DFT results

Calculations on a La₃BiO₇(001) slab (Cmcm) (outermost layer La₂O₃, subsurface 2 O, from the bulk band edges) with DFT-HSE06 yield an electron affinity of 2.10 eV.
With DFT-r2SCAN, we obtain for a Tb₃Cu₃Sb₄(100) slab (I4̄3d) (outermost layer a half layer of Tb₂Cu₂, subsurface 2 Sb, from the bulk band edges) (remark: 4f levels left out) an electron affinity of 3.61 eV.
Calculations on a Ba₃SrCa₂Te₆(512) slab (C2/m) (outermost layer BaSrTe₂ (out of Ba₃SrCa₂Te₆), subsurface Ba₂SrCaTe₄ (out of Ba₃SrCa₂Te₆) and Ba₃SrCa₂Te₆, from the bulk band edges) with DFT-HSE06 yield an electron affinity of 2.45 eV.
With DFT-r2SCAN, we obtain for a ZnGaON(110) slab (Pmc2₁) (outermost layer ZnGaON, subsurface ZnGaON, from the bulk band edges) an electron affinity of 4.45 eV.
With DFT-HSE06, we obtain for a Sr₃MnSn₂O₉(101̄0) slab (P3̄m1) (outermost layer a half layer of O, subsurface SrMnO, from the bulk band edges) an electron affinity of 4.41 eV.
With r2SCAN+U, we obtain for a BaNiO₂(110) slab (Cmcm) (outermost layer Ba, subsurface O, from the bulk band edges) an electron affinity of 0.57 eV.
Calculations on a SrB₄S₇(110) slab (Pmn2₁) (outermost layer B, subsurface S, from the bulk band edges) with DFT-r2SCAN yield an electron affinity of 3.12 eV.
Calculations on a MgBeTe₂(101) slab (I4̄2d) (outermost layer a half layer of Te, subsurface Mg, from the bulk band edges) with r2SCAN+rVV10 yield an electron affinity of 3.74 eV.
Calculations on a Cs₂Al₂As₂O₇(010) slab (Imm2) (outermost layer Cs₂O, subsurface AlO, from the bulk band edges) with DFT-r2SCAN yield an electron affinity of -0.11 eV.
Calculations on a GaVO₄(112) slab (Cmcm) (outermost layer 2 O, subsurface O, from the bulk band edges) with DFT-HSE06 yield an electron affinity of 4.40 eV.
With DFT-r2SCAN, we obtain for a tetragonal BaTiO₃(100) slab (P4mm) (outermost layer BaO, subsurface TiO₂, from the bulk band edges) an electron affinity of 0.65 eV. As measured, BaTiO3 (P4mm) has an electron affinity of 3.82 eV.
With DFT-r2SCAN, we obtain for a (101) slab of BaBiO(BO₃) (Pnma) (outermost layer 2 O, subsurface O, from the bulk band edges) an electron affinity of 1.84 eV.
Calculations on a MgBe₂N₂(101̄1) slab (P3̄m1) (outermost layer Be, subsurface N, from the bulk band edges) with DFT-HSE06 yield an electron affinity of -0.91 eV.
With DFT-r2SCAN, we obtain for the (20-1) surface of SrSn(PO4)2 (C2/c) (ending in half a plane of Sr over O, from the bulk band edges) an electron affinity of 3.17 eV.
With DFT-HSE06, we obtain for a Ca₂AlTaO₆(001) slab (P2₁/c) (outermost layer Ca₂O₂, subsurface 2 O, from the bulk band edges) an electron affinity of -0.33 eV.
Calculations on the (100) surface of Sr3AlO4F (I4/mcm) (ending in Sr over 2 O, from the bulk band edges) with DFT-r2SCAN yield an electron affinity of -0.83 eV.
Calculations on the (110) surface of ZnTiN2 (Pna21) (ending in TiN over N, from the bulk band edges) with DFT-HSE06 yield an electron affinity of 2.01 eV.
Calculations on the (112) surface of BiOSe (I4/mmm) (ending in Bi over Se, from the bulk band edges) with DFT-HSE06 yield an electron affinity of 3.86 eV.
Calculations on an ordered ZnTe₀.₁₂₅Se₀.₈₇₅(100) slab (F4̄3m) (outermost layer a half layer of Zn, subsurface TeSe₃, from the bulk band edges) with DFT-r2SCAN yield an electron affinity of 3.80 eV.
With DFT-r2SCAN, we obtain for a fluorite PuO₂(110) slab (outermost layer PuO₂, subsurface PuO₂, from the bulk band edges) an electron affinity of 3.18 eV.
With DFT-HSE06, we obtain for a BaMgTe₂O₇(010) slab (Ama2) (outermost layer Ba, subsurface 2 O, from the bulk band edges) an electron affinity of 2.26 eV.
Calculations on a Ba₃Cr₂WO₉(112̄0) slab (P6₃/mmc) (outermost layer 2 O, subsurface O, from the bulk band edges) with r2SCAN+U yield an electron affinity of 2.99 eV.
With DFT-r2SCAN, we obtain for the (112) surface of AgCuCdSiS4 (I-4) (ending in S over 2 S, from the bulk band edges) an electron affinity of 4.59 eV.
Calculations on an ordered Mg₀.₅Cd₀.₅SnP₂(101) slab (I4̄) (outermost layer a half layer of P, subsurface Mg, from the bulk band edges) with DFT-HSE06 yield an electron affinity of 3.36 eV.